When ScPdGaAl4 [P4/mmm, #123] is calculated with HSEsol+SOC, the density of states within about 0.2 eV of the Fermi level is 0.260 states/eV per atom.
We ran PBEsol on In4PSb3 [R3m, #160] and found that its density of states within about 0.2 eV of the Fermi level is 0.051 states/eV per atom, its shear modulus (Hill average) is 21.58 GPa, its Young's modulus (Hill average) is 56.10 GPa, its elastic constant C11 is 78.42 GPa, its elastic constant C12 is 32.41 GPa and its elastic constant C13 is 27.73 GPa.
We ran HSE06 on L12 Pt3In (uniaxial strain ∥ [111]: +2.25%) and found that its density of states within about 0.2 eV of the Fermi level is 0.589 states/eV per atom, its mean Fermi velocity is 4.967 10⁵ m/s, its energy relative to the unstrained cell is 5.346 meV/atom and its uniaxial stress, positive in tension is 4.962 GPa.
We ran PBEsol on Pt2AuZn3 [P4/mmm] and found that its density of states within about 0.2 eV of the Fermi level is 0.262 states/eV per atom, its shear modulus (Hill average) is 51.41 GPa, its Young's modulus (Hill average) is 140.5 GPa, its elastic constant C11 is 266.4 GPa, its elastic constant C12 is 121.7 GPa and its elastic constant C13 is 153.4 GPa.
When Ta2TiVN4 [P4mm] is calculated with r2SCAN+rVV10, the density of states within about 0.2 eV of the Fermi level is 0.499 states/eV per atom.
When HfNi3Zn4 [I4/mmm, #139] is calculated with LDA, the density of states within about 0.2 eV of the Fermi level is 0.463 states/eV per atom.
When MnCo [P-6m2, #187] is calculated with r2SCAN, the density of states within about 0.2 eV of the Fermi level is 1.292 states/eV per atom, the mean Fermi velocity is 3.197 10⁵ m/s, the shear modulus (Hill average) is 148.9 GPa, the Young's modulus (Hill average) is 383.8 GPa, the elastic constant C11 is 492.0 GPa and the elastic constant C12 is 245.0 GPa.
We ran PBEsol+D3(BJ) on ZnGeAs2 [R3m, #160] (in the unit cell of ZnSnAs2) and found that its density of states within about 0.2 eV of the Fermi level is 0.181 states/eV per atom and its mean Fermi velocity is 4.491 10⁵ m/s.
When VMoSi3Ge [Cm, #8] is calculated with PBEsol, the density of states within about 0.2 eV of the Fermi level is 0.357 states/eV per atom.
When ZrTiAg [P4/mmm, #123] (in the unit cell of ZrTiCu) is calculated with HSE06, the density of states within about 0.2 eV of the Fermi level is 0.321 states/eV per atom.
When BaInGa3 [I-4m2, #119] (under biaxial strain of +1% in the (001) plane) is calculated with HSE06, the density of states within about 0.2 eV of the Fermi level is 0.229 states/eV per atom, the energy relative to the unstrained cell is 1.227 meV/atom and the mean in-plane stress, positive in tension is 0.813 GPa.
We ran r2SCAN on BaLi2AgZn [I4mm] and found that its density of states within about 0.2 eV of the Fermi level is 0.510 states/eV per atom.
When W5Ag [Cmmm] (+2% biaxial strain in the (001) plane) is calculated with HSE06, the density of states within about 0.2 eV of the Fermi level is 0.628 states/eV per atom, the energy relative to the unstrained cell is 18.22 meV/atom and the mean in-plane stress, positive in tension is 8.562 GPa.
We ran optB88-vdW on Ba2IrZnN [P4/mmm, #123] and found that its density of states within about 0.2 eV of the Fermi level is 0.460 states/eV per atom.
When Sc4InSiC2 [P-6m2] is calculated with r2SCAN, the density of states within about 0.2 eV of the Fermi level is 0.371 states/eV per atom.
We ran r2SCAN+D3(BJ) on Ba2Bi3 [Immm, #71] (under biaxial strain of -2% in the (001) plane) and found that its density of states within about 0.2 eV of the Fermi level is 0.384 states/eV per atom, its energy relative to the unstrained cell is 8.796 meV/atom and its mean in-plane stress, positive in tension is -1.891 GPa.